Calculated properties

An In atom (bonded to 5 O; 2.73 Å from the defect) at interstitial H (charge -1; as H on metal; nearest metals Zn at 1.6 Å, Zn at 1.8 Å, In at 2.7 Å, In at 2.7 Å and Zn at 3.2 Å) in InGaZnO4 with an amorphous structure was studied in r2SCAN (remark: not checked against measurements; a learned potential made the glass; usually not the lowest form at this charge; includes a lasting rearrangement of the glass; without the cell's charged background, about 0.2 eV higher per unit of positive charge; with the core hole its sign may differ), where its ΔEB(In 1s, initial state) with respect to the pristine-film In average equals -0.21 eV and its initial-state In 1s core-level binding energy shift relative to the same atom in the defect-free structure equals -0.13 eV.